Relaxed structures from a DFT study of an ordered monolayer of the silanetriol C12H25F3O3Si (O-H* + R-Si(OH)3 → O-Si(OH)2R* + H2O, R = 12,12,12-trifluorododecyl) on β-Si3N4(0001) with 6.0 OH and 6.0 NH per nm²

They can include metastable forms, forms that only their symmetry keeps from distorting, and reference structures, such as a clean host or a free molecule. Many lattices were held, and may come from another functional. Learned potentials proposed many of the starting structures, and made any amorphous part.

A slab (24 C, 6 F, 58 H, 20 N, 7 O and 17 Si atoms), relaxed in rev-vdW-DF2 with the first 20 atoms held:
132
Lattice="6.5791 3.7984 0 -6.5791 3.7984 0 0 0 48" pbc="T T F"
H 1.971 1.461 1
H 4.328 4.775 1
H 0.28 5.159 1
H -0.657 2.727 1.36
H -3.89 3.005 1.359
H -2.033 5.664 1.36
Si 1.52 2.207 2.197
N -0.203 2.392 2.197
N -4.406 2.779 2.197
N 2.193 3.798 2.197
Si 3.908 4.011 2.197
Si 1.152 5.177 2.197
N -1.97 6.225 2.197
N 1.97 1.372 3.649
Si -1.152 2.42 3.649
Si -3.908 3.586 3.649
N -2.193 3.798 3.649
N 4.406 4.818 3.649
N 0.203 5.205 3.649
Si -1.52 5.389 3.649
Si 1.512 2.203 5.105
N -0.219 2.387 5.113
N -4.393 2.783 5.105
N 2.193 3.794 5.131
Si 3.912 4.011 5.114
Si 1.153 5.179 5.113
N -1.956 6.219 5.116
N 1.98 1.368 6.555
Si -1.153 2.414 6.59
Si -3.899 3.58 6.575
N 4.369 4.838 6.576
N 0.218 5.182 6.578
Si -1.5 5.412 6.598
N -2.182 3.812 6.705
Si 1.552 2.177 8.012
N -0.147 2.351 7.986
N -4.425 2.711 7.956
Si 3.878 4.058 8.05
N -1.944 6.329 7.985
Si 1.14 5.145 8.051
N 2.18 3.763 8.175
H -3.821 2.869 8.764
H -0.544 2.866 8.782
H -1.977 5.782 8.853
O 2.012 1.28 9.352
O 4.16 4.917 9.448
O 0.3 5.122 9.475
H 0.529 0.434 9.799
H -0.039 5.988 9.817
O -0.162 0.119 10.436
H 1.937 3.721 10.621
Si -1.408 1.164 10.738
O -2.313 5.459 10.744
O -0.933 2.767 10.83
H -1.81 4.61 10.797
Si 2.618 1.573 10.869
H -0.017 2.956 11.146
O 1.939 3.026 11.319
H -3.826 3.165 11.916
C -4.316 4.117 12.198
H -5.389 3.893 12.266
H 4.49 3.386 12.443
C 4.46 4.487 12.39
H 3.393 4.758 12.464
H -0.257 1.209 13.432
H -2.678 4.723 13.512
C -1.35 1.281 13.586
C -3.778 4.611 13.556
H -1.564 2.362 13.674
H 2.403 1.825 13.763
H -3.722 2.69 14.567
C -4.144 3.699 14.729
H 5.178 3.303 14.81
H -5.243 3.567 14.76
C 4.87 4.365 14.891
H 3.768 4.345 15.003
H 0.01 1.238 16.032
H -2.555 4.381 16.028
C -1.089 1.181 16.146
C -3.657 4.266 16.061
H 2.521 1.494 16.182
H -1.437 2.226 16.254
H -3.621 2.418 17.199
H -5.139 3.314 17.321
C -4.04 3.439 17.288
H -1.036 6.96 17.319
C 5.143 4.191 17.409
H 4.042 4.077 17.473
H -2.457 4.206 18.545
C -3.558 4.083 18.587
C -0.928 1.024 18.705
H 0.175 1.117 18.668
H -3.968 5.111 18.652
H -1.315 2.058 18.785
H -3.5 2.299 19.819
H -5.029 3.182 19.898
C -3.931 3.318 19.856
C 5.241 4.03 19.946
H -0.936 6.798 19.875
H 4.139 3.919 19.954
C -3.455 4.034 21.119
H -2.357 4.176 21.064
H -3.886 5.055 21.139
C -0.89 0.861 21.265
H 0.215 0.914 21.298
H -1.244 1.91 21.31
H -3.345 2.312 22.43
C -3.802 3.32 22.424
H 4.063 3.874 22.449
H -1.087 6.638 22.423
H -4.896 3.157 22.479
C 5.17 3.898 22.484
C -3.338 4.109 23.648
H -2.25 4.291 23.572
H -3.823 5.102 23.645
C -0.957 0.688 23.822
H -1.162 1.773 23.844
H 0.138 0.585 23.924
H -1.547 6.505 24.935
H -3.089 2.452 25.045
C -3.641 3.4 24.968
C 4.921 3.799 24.995
H 3.839 4.011 24.988
H -4.713 3.17 25.063
F 2.649 1.623 26.202
C -3.26 4.224 26.174
F -1.919 4.533 26.171
C 5.452 4.206 26.349
F -1.024 1.769 26.477
F 0.13 7.498 26.567
F -3.52 3.585 27.34
F 4.664 3.765 27.363

A slab (24 C, 6 F, 58 H, 20 N, 7 O and 17 Si atoms), relaxed in rev-vdW-DF2 with the first 20 atoms held:
132
Lattice="6.5791 3.7984 0 -6.5791 3.7984 0 0 0 48" pbc="T T F"
H 1.971 1.461 1
H 4.328 4.775 1
H 0.28 5.159 1
H -0.657 2.727 1.36
H -3.89 3.005 1.359
H -2.033 5.664 1.36
Si 1.52 2.207 2.197
N -0.203 2.392 2.197
N -4.406 2.779 2.197
N 2.193 3.798 2.197
Si 3.908 4.011 2.197
Si 1.152 5.177 2.197
N -1.97 6.225 2.197
N 1.97 1.372 3.649
Si -1.152 2.42 3.649
Si -3.908 3.586 3.649
N -2.193 3.798 3.649
N 4.406 4.818 3.649
N 0.203 5.205 3.649
Si -1.52 5.389 3.649
Si 1.518 2.207 5.113
N -0.214 2.398 5.105
N -4.409 2.794 5.116
N 2.198 3.8 5.131
Si 3.916 4.006 5.106
Si 1.15 5.181 5.114
N -1.956 6.214 5.113
N 1.984 1.396 6.578
Si -1.15 2.429 6.575
Si -3.936 3.591 6.598
N 4.405 4.829 6.556
N 0.206 5.162 6.575
Si -1.513 5.391 6.59
N -2.209 3.801 6.704
N -0.135 2.407 7.957
N -4.507 2.748 7.985
Si 3.919 4.053 8.013
Si 1.127 5.127 8.049
N -1.961 6.293 7.986
Si 1.554 2.212 8.05
N 2.231 3.803 8.174
H -0.574 2.848 8.766
H -2.206 5.691 8.783
H -4.015 2.99 8.853
O 0.242 4.941 9.445
O 4.465 4.898 9.355
O 1.996 1.497 9.474
H 5.944 4.038 9.798
H -5.163 4.569 9.818
O -0.017 7.395 10.433
H 2.387 3.592 10.596
Si -0.301 5.794 10.737
O -3.573 2.852 10.751
H -3.086 3.71 10.809
O -1.926 5.404 10.829
Si 3.899 5.262 10.874
H -2.551 6.101 11.143
O 2.978 3.943 11.303
H -0.856 2.672 11.975
C -1.432 1.76 12.225
H -0.696 0.946 12.279
H 0.803 4.359 12.438
C 0.471 5.409 12.385
H 1.391 6.014 12.451
H -0.934 6.706 13.467
C -2.145 1.933 13.581
H -2.802 2.823 13.557
H -1.258 4.983 13.643
C -0.438 5.724 13.587
H 3.764 4.868 13.758
H -0.533 2.935 14.639
H -0.506 1.173 14.774
C -1.183 2.049 14.767
C 0.353 5.73 14.896
H 1.107 6.541 14.854
H 0.934 4.789 14.972
C -1.928 2.132 16.1
H -2.587 3.023 16.096
H -1.106 6.817 16.077
H -1.227 5.06 16.214
H 3.971 5.059 16.185
C -0.501 5.893 16.152
H -0.358 1.294 17.334
C -1.027 2.177 17.334
H -0.364 3.061 17.284
C 0.342 5.933 17.427
H 1.032 6.798 17.383
H 0.992 5.036 17.459
C -1.832 2.207 18.634
H -2.498 3.093 18.629
H 4.072 5.127 18.659
C -0.475 6 18.717
H -1.111 6.906 18.709
H -1.172 5.141 18.754
H -0.308 1.347 19.913
C -0.987 2.222 19.908
H -0.332 3.114 19.911
H 1.051 5.097 19.95
H 1.092 6.861 19.936
C 0.401 5.995 19.968
C -1.846 2.209 21.172
H -2.534 3.078 21.153
H 4.081 5.111 21.157
H -1.099 5.177 21.298
C -0.379 6.018 21.282
H -0.988 6.94 21.338
H 1.131 4.993 22.434
H -0.347 1.374 22.498
C -1.052 2.228 22.478
H -0.426 3.139 22.519
C 0.537 5.927 22.502
H 1.275 6.752 22.467
C -1.963 2.17 23.705
H -2.678 3.012 23.669
H 4.012 5.043 23.665
H -1.015 5.219 23.846
C -0.197 5.961 23.844
H -0.679 6.945 23.982
C -1.192 2.216 25.025
H 1.142 4.644 24.956
C 0.763 5.679 25.002
H 1.642 6.34 24.956
H -0.45 1.406 25.086
H -0.655 3.169 25.137
C -2.089 2.078 26.231
F 3.791 4.694 26.209
F -3.03 3.081 26.282
C 0.156 5.877 26.371
F -1.069 5.27 26.488
F -0.04 7.205 26.648
F -1.399 2.12 27.397
F 0.945 5.375 27.356

A slab (24 C, 6 F, 58 H, 20 N, 7 O and 17 Si atoms), relaxed in rev-vdW-DF2 with the first 20 atoms held:
132
Lattice="6.5791 3.7984 0 -6.5791 3.7984 0 0 0 48" pbc="T T F"
H 1.971 1.461 1
H 4.328 4.775 1
H 0.28 5.159 1
H -0.657 2.727 1.36
H -3.89 3.005 1.359
H -2.033 5.664 1.36
Si 1.52 2.207 2.197
N -0.203 2.392 2.197
N -4.406 2.779 2.197
N 2.193 3.798 2.197
Si 3.908 4.011 2.197
Si 1.152 5.177 2.197
N -1.97 6.225 2.197
N 1.97 1.372 3.649
Si -1.152 2.42 3.649
Si -3.908 3.586 3.649
N -2.193 3.798 3.649
N 4.406 4.818 3.649
N 0.203 5.205 3.649
Si -1.52 5.389 3.649
Si 1.514 2.204 5.112
N -0.219 2.391 5.111
N -4.396 2.789 5.115
N 2.194 3.798 5.122
Si 3.912 4.008 5.113
Si 1.154 5.182 5.107
N -1.963 6.214 5.108
N 1.976 1.384 6.573
Si -1.152 2.412 6.587
Si -3.922 3.59 6.596
N 4.395 4.818 6.582
N 0.209 5.191 6.564
Si -1.51 5.392 6.578
N -2.196 3.798 6.703
Si 1.546 2.212 8.039
N -0.153 2.359 7.981
N -4.47 2.751 8
Si 3.886 4.032 8.04
Si 1.133 5.145 8.029
N -1.982 6.278 7.978
N 2.196 3.801 8.124
H -2.26 5.629 8.72
H -3.881 2.91 8.83
H -0.535 2.871 8.783
O 0.185 5.008 9.368
O 2.058 1.531 9.465
O 4.349 4.736 9.472
H 6.133 3.944 9.732
H -4.888 4.453 9.722
O 0.058 7.39 10.504
H 4.023 2.375 10.721
O -3.179 3.107 10.685
Si -0.255 5.771 10.739
Si -2.122 1.855 10.84
H -2.777 4.009 10.818
H 0.154 2.01 10.884
O -0.637 2.583 10.928
O -1.893 5.507 10.983
H 0.711 4.106 12.198
H 1.646 5.618 12.22
C 0.625 5.204 12.265
H 3.266 4.081 12.403
C 4.176 4.707 12.419
H 5.026 4.014 12.533
H -1.648 2.643 13.51
H -1.136 5.43 13.538
C -2.429 1.868 13.627
C -0.045 5.6 13.592
H -3.389 2.416 13.653
H 0.088 6.686 13.759
H 0.271 3.766 14.698
C 0.513 4.842 14.801
H 1.615 4.907 14.8
H -1.177 0.737 14.972
H 3.703 4.064 15.018
C 4.374 4.944 14.957
H -1.804 2.944 16.098
H -1.129 5.354 16.121
C -0.02 5.375 16.13
C -2.417 2.028 16.186
H -3.471 2.37 16.217
H 0.257 6.444 16.221
H 0.153 3.572 17.324
H 1.598 4.589 17.335
C 0.492 4.625 17.36
H -0.994 1.055 17.491
C -2.074 1.303 17.488
H 3.978 4.127 17.51
H -1.906 3.062 18.745
H -1.071 5.332 18.678
C 0.036 5.271 18.667
H 0.392 6.321 18.693
C -2.418 2.081 18.757
H -3.502 2.305 18.768
H 0.147 3.508 19.926
H 1.617 4.49 19.926
C 0.512 4.554 19.931
H -0.951 1.117 20.02
C -2.04 1.318 20.026
H 4.053 4.12 20.004
H -1.062 5.329 21.193
C 0.044 5.256 21.205
H 0.41 6.302 21.196
C -2.415 2.027 21.327
H -3.498 2.258 21.324
H -1.897 3.003 21.381
H -0.999 0.933 22.546
H 0.133 3.535 22.521
H 3.965 4.023 22.499
H 1.593 4.531 22.534
C 0.488 4.583 22.503
C 4.503 4.99 22.561
C -0.027 5.325 23.737
H -1.132 5.358 23.707
H 0.318 6.375 23.699
C -2.409 1.873 23.888
H -3.455 2.228 23.88
H -1.783 2.775 24.011
H 3.668 3.883 25.035
H 5.393 4.273 25.032
H 0.104 3.642 25.126
C 0.428 4.691 25.05
H 1.524 4.708 25.137
C 4.387 4.719 25.065
F -1.486 5.414 26.28
C -0.113 5.406 26.264
F 0.28 6.725 26.292
C -2.319 1.578 26.418
F -3.447 2.354 26.511
F -1.255 2.406 26.675
F 4.208 4.469 27.428
F 0.304 4.841 27.424

A slab (12 C, 3 F, 35 H, 20 N, 5 O and 16 Si atoms), relaxed in rev-vdW-DF2 with the first 20 atoms held:
91
Lattice="6.5791 3.7984 0 -6.5791 3.7984 0 0 0 48" pbc="T T F"
H 1.971 1.461 1
H 4.328 4.775 1
H 0.28 5.159 1
H -0.657 2.727 1.36
H -3.89 3.005 1.359
H -2.033 5.664 1.36
Si 1.52 2.207 2.197
N -0.203 2.392 2.197
N -4.406 2.779 2.197
N 2.193 3.798 2.197
Si 3.908 4.011 2.197
Si 1.152 5.177 2.197
N -1.97 6.225 2.197
N 1.97 1.372 3.649
Si -1.152 2.42 3.649
Si -3.908 3.586 3.649
N -2.193 3.798 3.649
N 4.406 4.818 3.649
N 0.203 5.205 3.649
Si -1.52 5.389 3.649
Si 1.505 2.202 5.113
N -0.222 2.401 5.108
N -4.396 2.792 5.114
N 2.192 3.796 5.141
Si 3.915 4.003 5.11
Si 1.154 5.188 5.122
N -1.958 6.213 5.105
N 1.91 1.369 6.584
Si -1.167 2.415 6.573
Si -3.914 3.607 6.585
N 4.408 4.801 6.575
N 0.229 5.234 6.601
Si -1.501 5.397 6.579
N -2.194 3.805 6.652
N -0.197 2.453 8.013
N -4.366 2.749 8.029
Si 3.89 4.003 8.04
N -2.058 6.23 7.955
Si 1.523 2.223 8.061
Si 1.148 5.191 8.089
N 2.184 3.809 8.209
H -0.527 3.195 8.647
H -3.567 2.653 8.674
H -2.262 5.588 8.733
H -1.278 1.482 9.164
H -4.748 4.162 9.175
O 1.964 1.33 9.373
O 4.431 4.837 9.373
O 0.214 5.221 9.411
O -1.995 4.408 10.372
H 5.088 3.662 10.637
H -2.883 4.689 10.668
Si -0.656 5.302 10.813
H 0.82 2.759 10.971
O -1.042 6.83 11.25
H -4.513 4.452 11.859
C 0.557 3.011 12.013
H -0.385 2.475 12.23
C 0.341 4.527 12.164
H 1.322 5.043 12.159
H 2.619 3.013 12.644
H -2.918 2.577 12.735
C 1.675 2.503 12.926
C -4.684 4.789 12.9
H -0.111 4.755 13.146
H -5.609 4.269 13.215
H -2.612 4.939 13.503
H 5.125 4.47 13.728
C -3.205 2.874 13.764
C -3.517 4.369 13.793
H 1.465 2.814 13.964
H 2.46 6.097 14.004
H -1.178 3.058 14.506
C -2.095 2.482 14.739
C 4.81 4.788 14.741
H -3.736 4.679 14.835
H -0.09 6.38 14.8
H 3.894 4.212 14.973
H 0.244 1.198 15.51
C -0.679 0.637 15.754
H -2.385 2.79 15.764
F 1.314 4.336 15.776
C -0.371 6.737 15.807
H -1.279 6.182 16.1
H -4.872 3.094 16.453
H -0.99 0.982 16.758
C 0.763 6.432 16.79
C 1.028 4.962 16.966
F -0.039 4.293 17.505
F 2.098 4.725 17.79
H 0.536 6.837 17.79

A slab (12 C, 3 F, 35 H, 20 N, 5 O and 16 Si atoms), relaxed in rev-vdW-DF2 with the first 20 atoms held:
91
Lattice="6.5791 3.7984 0 -6.5791 3.7984 0 0 0 48" pbc="T T F"
H 1.971 1.461 1
H 4.328 4.775 1
H 0.28 5.159 1
H -0.657 2.727 1.36
H -3.89 3.005 1.359
H -2.033 5.664 1.36
Si 1.52 2.207 2.197
N -0.203 2.392 2.197
N -4.406 2.779 2.197
N 2.193 3.798 2.197
Si 3.908 4.011 2.197
Si 1.152 5.177 2.197
N -1.97 6.225 2.197
N 1.97 1.372 3.649
Si -1.152 2.42 3.649
Si -3.908 3.586 3.649
N -2.193 3.798 3.649
N 4.406 4.818 3.649
N 0.203 5.205 3.649
Si -1.52 5.389 3.649
Si 1.508 2.201 5.111
N -0.22 2.392 5.11
N -4.388 2.786 5.108
N 2.189 3.794 5.132
Si 3.911 4.006 5.115
Si 1.155 5.186 5.114
N -1.96 6.213 5.113
N 1.945 1.367 6.572
Si -1.158 2.404 6.583
Si -3.893 3.6 6.569
N 4.385 4.811 6.58
N 0.231 5.247 6.588
Si -1.499 5.403 6.594
N -2.18 3.805 6.664
Si 1.534 2.216 8.041
N -0.159 2.426 7.972
N -4.343 2.743 8.025
N -2.014 6.256 7.987
Si 3.901 4.02 8.064
Si 1.157 5.173 8.055
N 2.189 3.801 8.174
H -3.514 2.571 8.616
H -0.619 2.828 8.793
H -2.148 5.672 8.82
H -4.539 4.135 9.014
O 1.962 1.285 9.355
O 4.29 4.889 9.414
O 0.215 5.232 9.385
H 5.131 4.627 9.879
H 0.687 0.558 10.385
O 6.472 3.851 10.704
Si -0.127 5.99 10.799
H 1.36 3.416 11.064
O -1.705 5.581 11.051
H -2.307 6.217 11.475
H 2.05 5.735 11.854
C 1.13 3.778 12.083
H -4.037 5.146 12.068
C 1.047 5.317 12.074
H 0.147 3.347 12.353
H 3.173 3.722 12.769
H -2.491 3.343 12.933
C 2.199 3.26 13.046
C 2.345 1.737 13.085
H 0.775 5.695 13.078
H 1.385 1.282 13.395
H -2.197 5.667 13.812
H -1.009 1.418 13.9
C -2.786 3.601 13.97
C -3.118 5.091 14.034
H 1.988 3.631 14.066
H -3.692 3.004 14.189
H -0.759 3.794 14.703
C -1.328 1.716 14.919
C -1.669 3.206 14.936
H 0.373 7.105 14.974
H 4.341 4.926 15.142
H -3.394 5.37 15.071
H 0.687 1.926 15.686
C -0.234 1.36 15.927
F 1.786 5.076 15.945
H -1.955 3.496 15.966
C 0.083 7.462 15.979
H -0.823 6.9 16.266
H -4.426 3.843 16.642
H -0.545 1.7 16.933
C -5.365 3.366 16.968
C 1.504 5.697 17.139
F 0.455 5.01 17.689
H -5.606 3.76 17.969
F 2.586 5.478 17.95

A slab (12 C, 3 F, 35 H, 20 N, 5 O and 16 Si atoms), relaxed in rev-vdW-DF2 with the first 20 atoms held:
91
Lattice="6.5791 3.7984 0 -6.5791 3.7984 0 0 0 48" pbc="T T F"
H 1.971 1.461 1
H 4.328 4.775 1
H 0.28 5.159 1
H -0.657 2.727 1.36
H -3.89 3.005 1.359
H -2.033 5.664 1.36
Si 1.52 2.207 2.197
N -0.203 2.392 2.197
N -4.406 2.779 2.197
N 2.193 3.798 2.197
Si 3.908 4.011 2.197
Si 1.152 5.177 2.197
N -1.97 6.225 2.197
N 1.97 1.372 3.649
Si -1.152 2.42 3.649
Si -3.908 3.586 3.649
N -2.193 3.798 3.649
N 4.406 4.818 3.649
N 0.203 5.205 3.649
Si -1.52 5.389 3.649
Si 1.508 2.2 5.111
N -0.22 2.394 5.109
N -4.392 2.789 5.113
N 2.189 3.794 5.13
Si 3.908 4.006 5.106
Si 1.153 5.186 5.118
N -1.962 6.214 5.113
N 1.944 1.369 6.577
Si -1.158 2.414 6.58
Si -3.907 3.597 6.584
N 4.377 4.827 6.565
N 0.228 5.233 6.588
Si -1.497 5.4 6.588
N -2.19 3.806 6.676
Si 1.529 2.224 8.037
N -0.162 2.424 7.971
N -4.384 2.757 8.046
Si 3.888 4.027 8.022
N -1.996 6.276 7.972
Si 1.128 5.17 8.084
N 2.186 3.804 8.163
H -3.561 2.584 8.644
H -0.602 2.871 8.78
H -1.998 5.715 8.828
H -4.551 4.184 9.124
O 1.966 1.352 9.397
O 4.321 4.896 9.366
O 0.189 5.128 9.429
H 0.031 5.989 9.906
H 0.493 0.627 10.378
H 3.208 2.557 10.705
O 6.403 3.763 10.675
Si 4.818 4.254 10.815
O 4.058 2.824 11.108
H -2.141 2.727 11.677
H 1.933 4.774 11.722
C -1.963 1.742 12.149
H -0.662 4.7 12.425
H 1.887 6.422 12.362
C 2.08 5.369 12.646
H -0.989 1.829 12.669
C 3.509 5.227 13.169
H -0.554 6.258 13.237
H -3.121 4.406 13.335
C -0.393 5.173 13.389
H 3.642 4.198 13.548
C 1.077 4.917 13.711
H 1.226 3.835 13.893
H -2.957 2.088 14.045
H 3.61 2.193 14.08
H -5.462 4.092 14.258
C -2.802 4.914 14.266
C -1.313 4.663 14.501
H -1.144 3.575 14.629
H 1.327 5.412 14.67
H 1.221 1.931 14.923
H 5.339 3.768 15.135
C 1.406 0.866 15.161
C -3.683 4.468 15.435
H -1.013 5.12 15.463
H -1.169 1.666 15.66
H -3.494 3.401 15.666
C -0.965 0.629 15.975
C 0.512 0.458 16.334
H -3.399 5.03 16.343
H 0.708 7.003 16.61
F 3.349 4.22 16.683
C 4.659 4.129 17.099
H 0.757 1.071 17.218
F 4.817 2.866 17.607
F -1.783 1.197 18.147
